With B3LYP-D4/C-PCM with 12 explicit outer waters, we obtain for the [Ni(C$_2$H$_6$O$_2$)(H$_2$O)$_4$]²⁺ complex in water (octahedral, triplet, ligand bound by 2 alcohol OH, protonated at coordinated alcohol O ×2; ligand, in any protonation state: ethylene glycol) a mean bond length from Ni to the ligand's alcohol OH of 2.123 Å, a mean bond length from Ni to water of 2.091 Å, a number of hydrogen bonds donated to the outer waters of 10 and a number of hydrogen bonds accepted from the outer waters of 4.